Calculated properties

| formula | system | theory | remark | zero-point correction to the barrier [eV] | rate prefactor (300 °C) [s⁻¹] |
|---|---|---|---|---|---|
| inward diffusion of S at the Si-terminated (011) surface of RhSi in the MnP structure | axis setting b < a < c, 1.3 S atoms nm⁻², from the most stable adsorption site to that in the 0–2.15 Å depth window | rev-vdW-DF2 | not checked against measurements; rough, as the saddle is mainly a motion of other atoms; the saddle leads to a state with a displaced host atom | 0 | 2.7e+12 |
| outward diffusion of S at the Si-terminated NbSi2(10-12) surface | 1.0 S atoms/nm², from its most stable site up to 2.15 Å deep to that on the surface | rev-vdW-DF2 | not checked against measurements; a host atom moved far off its site; metastable, as a structure with a displaced host atom lies over 1 eV lower; a lower route may have been missed; rough, as the saddle is mainly a motion of other atoms; the saddle leads to a state with a displaced host atom | -0.02 | 6.3e+12 |
| outward hopping of atomic H at the Mo(111) facet | H coverage 15.5 atoms/nm² (8 per cell), most weakly bound atom moving from its most stable subsurface site (depth ≤ 2.15 Å) to its most stable surface site, the rest staying adsorbed | rev-vdW-DF2 | not checked against measurements; a lower route may have been missed; rough, as the saddle is mainly a motion of other atoms | -0.01 | 9.9e+12 |